Simulation summary

| compound | system | functional | remark | calculated band gap [eV] | observed |
|---|---|---|---|---|---|
| A-type Pr2O3 | using the r²SCAN-relaxed structure | HISS | 4f levels left out | 5.88 | band gap = 3.8 eV (hexagonal) |